DFT results

According to DFT-r2SCAN, Co3Rh (Pmm2) has an interband ε2 (0.5 eV) of 81, an interband ε2 (0.75 eV) of 51, an interband ε2 (1 eV) of 38, an interband ε2 (1.25 eV) of 43, an interband ε2 (1.5 eV) of 46 and an interband ε2 (2 eV) of 33.
At the DFT-r2SCAN level, AgZnIn2 (R-3m) shows an interband ε2 (0.5 eV) of 103, an interband ε2 (0.75 eV) of 76, an interband ε2 (1 eV) of 50, an interband ε2 (1.25 eV) of 40, an interband ε2 (1.5 eV) of 27 and an interband ε2 (2 eV) of 20.
At the DFT-r2SCAN level, Hf2Pd2Ga3 (C2/m) shows an interband ε2 (3 eV) of 15 and an interband ε2 (5 eV) of 9.2.
According to DFT-r2SCAN, Sr4LaAg5 (P4/mmm) has an interband ε2 (3 eV) of 6.5 and an interband ε2 (5 eV) of 4.0.
At the DFT-r2SCAN level, Hf2Pd9Bi (P4/mmm) shows an interband ε2 (3 eV) of 20 and an interband ε2 (5 eV) of 7.7.
At the DFT-r2SCAN level, LaNi2Ga5 (Immm) shows an interband ε2 (3 eV) of 16 and an interband ε2 (5 eV) of 9.7.
At the DFT-r2SCAN level, TaFeNiPt (Pmmm) shows an interband ε2 (3 eV) of 24 and an interband ε2 (5 eV) of 8.5.
At the DFT-r2SCAN level, HfAuSi (C2/m) shows an interband ε2 (3 eV) of 14 and an interband ε2 (5 eV) of 11.
According to DFT-r2SCAN, MoRu3 (P-6m2) has an interband ε2 (3 eV) of 29 and an interband ε2 (5 eV) of 9.8.
According to r2SCAN+rVV10, Y3Bi2Te (Immm) has an interband ε2 (0.5 eV) of 1.4, an interband ε2 (0.75 eV) of 0.43, an interband ε2 (1 eV) of 0.81, an interband ε2 (1.25 eV) of 3.2, an interband ε2 (1.5 eV) of 4.6 and an interband ε2 (2 eV) of 8.2.
At the DFT-r2SCAN level, PdPt5Sb2 (Pbam) shows an interband ε2 (0.5 eV) of 58, an interband ε2 (0.75 eV) of 36, an interband ε2 (1 eV) of 28, an interband ε2 (1.25 eV) of 29, an interband ε2 (1.5 eV) of 32 and an interband ε2 (2 eV) of 31.
According to DFT-r2SCAN, MgCu6Ge2 (P4/mmm) has an interband ε2 (0.5 eV) of 39, an interband ε2 (0.75 eV) of 35, an interband ε2 (1 eV) of 36, an interband ε2 (1.25 eV) of 26, an interband ε2 (1.5 eV) of 19 and an interband ε2 (2 eV) of 13.
At the DFT-r2SCAN level, K2NiF4-type Cs2AgF4 (I4/mmm) shows an interband ε2 (0.5 eV) of 2.9, an interband ε2 (0.75 eV) of 2.7, an interband ε2 (1 eV) of 1.6, an interband ε2 (1.25 eV) of 0.63, an interband ε2 (1.5 eV) of 0.46 and an interband ε2 (2 eV) of 0.03.
According to DFT-r2SCAN, ordered Hf0.5Ti0.5N (I4_1/amd) has an interband ε2 (3 eV) of 3.0 and an interband ε2 (5 eV) of 4.8.
At the DFT-r2SCAN level, Nb6Mo5Pt (Immm) shows an interband ε2 (3 eV) of 22 and an interband ε2 (5 eV) of 17.
At the DFT-r2SCAN level, holmium nickel borocarbide (I4/mmm) shows an interband ε2 (0.5 eV) of 16, an interband ε2 (0.75 eV) of 22, an interband ε2 (1 eV) of 22, an interband ε2 (1.25 eV) of 18, an interband ε2 (1.5 eV) of 18 and an interband ε2 (2 eV) of 17.